Calculated properties

According to r2SCAN+U shifted to the HSE06 gap, CsLi2CeBr6 (R-3) has an ordinary refractive index at 589 nm of 1.61 and a n$_{c}$(589 nm) of 1.59.